When KTlTeSe4 [Cm] is calculated with MN12-SX, the calculated energy band gap is 1.49 eV.